At the r²SCAN level, polar orthorhombic (Pca21) Hf0.5Zr0.5O2 with Sc on 18.8% of the cation sites and compensating vacancies on 4.69% of the O sites (stress-free, one quasi-random Hf13Zr13Sc6O61 cell, single domain, axis 1 the long one and 3 along the polarization as counted from fluorite) (remark: not checked against measurements; the polar phase is strongly distorted; a more distorted form of the stress-free polar phase is lower; uncertain, as one strain is very soft; functionals disagree widely) shows a piezoelectric tensor component d33 of 1.8 pm/V. According to DLPNO-CCSD(T)/CBS//B3LYP-D4 plus ωB97M-V/SMD solvation, the aqueous-phase process H3PO4 + SiF(OH)3 → H2O + SiF(OH)2(OP(O)(OH)2) (in pure water, 1 M undissociated molecules, continuum solvation only) (remark: checked against only a few measurements) has a Gibbs free energy of reaction at 25 °C of 11.7 kJ/mol. According to PBEsol, antisite disorder in VSi2 (P6222) (long-range order parameter 0.90, where 1 is ordered and 0 random) has a root-mean-square displacement of atoms from their ideal lattice positions of 0.09 Å and a largest principal strain against the perfect crystal at equal volume (in any cell, uncertain by up to 2 points) of 0.7 %. According to r²SCAN, GaAs (F-43m) with Bi on 6.25% of the As sites (1.4×10²¹ cm⁻³) (periodic array of neutral dopants, at the undoped r2SCAN lattice, no spin-orbit coupling) (remark: the same calculation in HSE06 missed its lab check) has a calculated ΔE_g on doping (host-like band edges) of -0.101 eV. At the HSE06 level, a Be-on-Hf substitution in baddeleyite-type hafnium dioxide (M_tot = 0 μ_B at q = 0, M_tot = 1 μ_B at q = -1, metastable state at q = 0) (remark: it has rearranged away from the named sites; the same atoms are lower as another defect; one charge is never the lowest (negative U); from an extrapolated curve; such values missed their lab check) shows a relaxation energy in charge state 0, from the equilibrium geometry of charge state -1 of 2.36 eV, a Huang-Rhys parameter for charge state 0, from the relaxed geometry of charge state -1 of 46, a relaxation energy in charge state -1, from the equilibrium geometry of charge state 0 of 4.42 eV and a Huang-Rhys parameter for charge state -1, from the relaxed geometry of charge state 0 of 130. At the HSE06-D3(BJ)//r²SCAN+rVV10 with a CCSD(T) cluster correction level, the reaction O-MoCl4* + Si2H6 → O-MoHCl3* + SiH2(SiH3)Cl (ligand swap with a co-reactant; following O-H* + MoCl5 → O-MoCl4* + HCl; the grafted Mo is bonded to one O of the surface) on α-cristobalite SiO2(101) with 4.9 single silanols per nm² (1.63 nm² cell) (remark: not checked against measurements) shows a binding energy before reaction (negative if bound) of -0.39 eV, an energy of reaction between isolated reactants and isolated products of -0.05 eV, a reaction energy from separated reactants to adsorbed products, before desorption of -0.74 eV and a product desorption energy of 0.69 eV. At the harmonic transition-state theory on optB88-vdW//rev-vdW-DF2 level, the reaction CN* → C* + N* on Rh(111) precovered with 5.0 CH3C per nm² (slab cell with a surface area of 1.01 nm²) (remark: the same calculation in rev-vdW-DF2 missed its lab check on clean surfaces' barriers; the barrier may be too low, as DFT didn't follow the whole path) shows a log10 k_fwd (s⁻¹) at 200 °C of -10.2, a log10 k_fwd (s⁻¹) at 300 °C of -6.4, a log10 k_fwd (s⁻¹) at 400 °C of -3.7 and a log10(k_rev/s⁻¹) at 300 °C, per site at unit coverages of -3.3. According to TASK on r²SCAN+rVV10 geometries, a shorted PbTiO3-based FeCAP (P4mm phase, (001) orientation) with Pt(001) electrodes (25 cation planes thick, ending in PbO, fcc Pt strained to fit the film, abrupt single-domain model) (remark: not checked against measurements) has an electric field across the film thickness (negative when opposing the polarisation) of -0.9 MV/cm. According to HSE06 on r²SCAN geometries, a Zn atom (bonded to 4 O; 3.92 Å from the defect) at interstitial H (charge -1; as H on metal; nearest metals Zn at 1.7 Å, Zn at 1.8 Å, In at 2.8 Å, Zn at 2.9 Å and Zn at 3.1 Å) in amorphous oxide of In and Zn in the atomic ratio 1:1 (remark: such values missed their lab check; a learned potential made the glass; usually not the lowest form at this charge) has a C_Q (e²qQ/h) of ⁶⁷Zn of 25.6 MHz. At the transition-state theory on rev-vdW-DF2//r²SCAN+rVV10 level, the reaction nPrCOOH → C4H7O* + O* + H* (in which further bonds part too; nPrCOOH = butanoic acid) on clean Mo(110) surface (lateral cell area 1.12 nm², under 10 Pa of gas) (remark: this method missed its lab check on sticking probabilities; other bonds change too) shows a log10 of net reaction events per site per second at 150 °C, disregarding competing reactions of 4.4, a log10 of net reaction events per site per second at 250 °C, disregarding competing reactions of 4.4, a log10 of net reaction events per site per second at 350 °C, disregarding competing reactions of 4.4 and a log10 of net reaction events per site per second at 450 °C, disregarding competing reactions of 4.3. According to RPBE, a cluster of 6 Cu atoms on the bare TiC(100) surface (putative global minimum, unreacted with the surface) (remark: the same calculation in r2SCAN+rVV10 missed its lab check) has an E_b = [n E_adatom/slab − E_cluster/slab − (n − 1) E_slab]/n of 0.67 eV, a dissociation energy for loss of one atom as an isolated adatom of 0.82 eV, a formation energy per metal atom (reference: bulk metal) of 0.57 eV, a mean adsorption energy per atom relative to free atoms (positive = exothermic) of 2.47 eV, an E_4 + E_2 − E_N (adsorbed clusters, N the total number of atoms) of 0.99 eV and an E_3 + E_3 − E_N (adsorbed clusters, N the total number of atoms) of 0.90 eV. According to r²SCAN, Al-site Sn in the Σ5 (310)/[001] symmetric tilt GB of RuAl with the CsCl structure (areal solute density 3.55 atoms/nm²) has a minimum Sn-Ru distance of 2.63 Å, a minimum Sn-Al distance of 2.76 Å, a smallest distance between two Sn atoms of 2.98 Å, a tin solute charge by Bader partitioning of 0.16 e and a solute-induced expansion normal to the boundary (relative to the clean boundary) of 0.21 Å.